[HISS] self-trapped-hole peroxide state (q = +2) in a-In-Ga-Zn-O with In:Ga:Zn = 3:2:1, on atoms within a few Å of an O site at the top of the valence band, originally bonded to Ga at 2.01 Å, In at 2.12 Å, In at 2.12 Å, Zn at 2.15 Å (remark: a learned potential made the glass; not checked against measurements, and a related check on crystals missed; one site in one model): Ec − ε(+2/0) = 2.17 eV, ε(+2/0) − Ev = 1.14 eV
[r2SCAN] O interstitial in amorphous In-Ga-Zn-O (In:Ga:Zn = 1:3:2), at a site where it rests at charge 0 as a peroxide ion, with O bonded to Ga at 1.87 Å, Zn at 2.13 Å, In at 2.46 Å, and O bonded to In at 2.18 Å, In at 2.26 Å (remark: a learned potential made the glass; not checked against measurements, and a related check on crystals missed; the RPA puts such levels lower in energy; one site in one model): Ec − ε(0/-2) = 0.96 eV
[r2SCAN+rVV10+SOC] Co adatom defect in free-standing monolayer h-BN (remark: the conduction band edge is a weakly bound state; such values missed their lab check): Ec − ε(+1/0) = 4.06 eV, Ec − ε(0/-1) = 0.78 eV
[HSE06] vacant O site in amorphous Ga–Zn oxide (Ga:Zn = 2:1), simulation cell of 168 atoms, sample ID 1 (remark: a learned potential made the glass; not checked against measurements; the RPA puts such levels lower in energy): energy of the conduction band minimum relative to the (+2/0) transition level, between each charge state's most favourable site = 0.18 eV
[r2SCAN] single O2 molecule in an interstitial position in low-density (5.24 g/cm³) amorphous InGaZnO4, void-adjacent site where it sits as triplet O2 in charge state 0, neither O bonded to a metal (remark: a learned potential made the glass; not checked against measurements, and a related check on crystals missed; one site in one model; includes a lasting rearrangement of the glass): Ec − ε(0/-1) = 0.23 eV
[HISS] fluorine substituting for oxygen in amorphous indium gallium zinc oxide (In:Ga:Zn = 3:1:2), at an O site with original In–O bond lengths of 2.03, 2.05 and 2.08 Å (remark: a learned potential made the glass; not checked against measurements; one site in one model): Ec − ε(+1/-1) = -0.70 eV
[DD-PBE0] N-for-O substitution in amorphous In-Ga oxide with 1 In to every 1 Ga, site: O, original bond lengths: O–Ga 1.82 and 2.01 Å, O–In 2.16 and 2.20 Å (remark: a learned potential made the glass; not checked against measurements, and a related check on crystals missed; a single hole may be bound too weakly; one site in one model; includes a lasting rearrangement of the glass): Ec − ε(0/-1) = 1.07 eV, ε(0/-1) − Ev = 2.43 eV
[DD-PBE0] self-trapped-hole peroxide state (q = +2) in a-In-Ga-Zn-O with In:Ga:Zn = 4:2:3, within a few Å of a VBM O site, initial bond lengths: O–Ga 1.83 Å, O–Zn 1.89 and 1.92 Å (remark: a learned potential made the glass; not checked against measurements, and a related check on crystals missed; one site in one model): Ec − ε(+2/0) = 1.76 eV, ε(+2/0) − Ev = 1.24 eV
[HSE06] Cl-for-O substitution in amorphous In-Zn oxide with 1 In to every 2 Zn, O site originally coordinated by three Zn at 1.92, 1.99 and 2.08 Å and one In at 2.10 Å (remark: a learned potential made the glass; not checked against measurements; one site in one model; the ion has left its site, so it's more like an interstitial near a neutral vacancy; in a larger cell the conduction band may take its electrons): Ec − ε(+1/-1) = -1.52 eV
[HISS] N-for-O substitution in amorphous In-Ga oxide with 2 In to every 1 Ga, 3-fold O site, pre-defect distances 1.85/1.87 Å to Ga and 2.30 Å to In (remark: a learned potential made the glass; not checked against measurements, and a related check on crystals missed; a single hole may be bound too weakly; one site in one model; may include the glass's own relaxation): Ec − ε(+1/0) = 1.50 eV, Ec − ε(0/-1) = 0.45 eV, ε(+1/0) − Ev = 1.82 eV, ε(0/-1) − Ev = 2.87 eV
[HSE06] interstitial oxygen in amorphous indium gallium oxide (In:Ga = 3:1), at a site where it rests at charge 0 as a peroxide ion, with O bonded to In at 2.18 Å, In at 2.20 Å, In at 2.37 Å, and O bonded to Ga at 2.14 Å, In at 2.19 Å (remark: a learned potential made the glass; not checked against measurements, and a related check on crystals missed; the RPA puts such levels lower in energy; one site in one model): Ec − ε(0/-2) = 0.49 eV
[HSE06 (relaxed in HSE06)] F-for-O substitution in amorphous In-Zn oxide with 1 In to every 5 Zn, O site, originally CN = 4 with r(O–Zn) = 1.95, 1.96, 1.96, 2.01 Å (remark: a learned potential made the glass; not checked against measurements; one site in one model; includes a lasting rearrangement of the glass): Ec − ε(+1/-1) = -1.33 eV
[r2SCAN] F on O's site in amorphous In-Ga-Zn oxide (In:Ga:Zn = 5:1:6), at an O site originally bonded to Zn at 1.91 Å, Zn at 1.93 Å, Zn at 1.94 Å, Zn at 1.98 Å (remark: a learned potential made the glass; not checked against measurements; one site in one model; in a larger cell the conduction band may take its electrons): Ec − ε(+1/-1) = -0.74 eV
[HSE06 (relaxed in HSE06)] interstitial H in amorphous In-Ga-Zn oxide (In:Ga:Zn = 1:4:1), 174-atom sample no. 1 (remark: a learned potential made the glass; not checked against measurements; the RPA puts such levels lower in energy): Ec − E(+1/-1) between the ground-state sites of the two charge states (q = -1: hydride only) = -0.26 eV, energy of the conduction band minimum relative to the (+1/-1) transition level, between each charge state's most favourable site = -0.26 eV
[HSE06] vacant O site in amorphous In–Ga oxide (In:Ga = 1:5), 9-site average, 1 In + 2 Ga around O (remark: a learned potential made the glass; not checked against measurements; the RPA puts such levels lower in energy): Ec − ε(+2/0) = 0.46 eV
[HISS] nitrogen substituting for oxygen in amorphous indium gallium zinc oxide (In:Ga:Zn = 2:1:1), O site originally coordinated by Zn (1.94 Å) and three In (2.12, 2.14 and 2.19 Å) (remark: a learned potential made the glass; not checked against measurements, and a related check on crystals missed; a single hole may be bound too weakly; one site in one model): Ec − ε(+1/0) = 0.97 eV, Ec − ε(0/-1) = 1.62 eV, ε(+1/0) − Ev = 2.26 eV, ε(0/-1) − Ev = 1.61 eV